Calculations on the step edge parallel to [1-10] between (110) terraces of molybdenum silicide MoSi2 (C11b structure, unreconstructed, one layer high, from the vicinal (2 2 -1) surface with terraces 15.6 Å wide, lowest-energy edge termination in PBEsol at midway chemical potentials, whose least coordinated atom is Si with 5 neighbours, with 1 more Si atom per period than the crystal and its terraces would have) with RPBE on rescaled PBEsol geometries (remark: the same calculation in r2SCAN+rVV10 missed its lab check) yield an E_step per period (μ halfway between the pure-element limits) of 183 meV, a step formation energy β per unit length (chemical potentials halfway between the elemental limits) of 40.1 meV/Å, a molybdenum-rich step-edge formation energy per repeat (μ_Mo at its pure-element value) of 533 meV and a silicon-rich step-edge formation energy per repeat (μ_Si at its pure-element value) of -166 meV.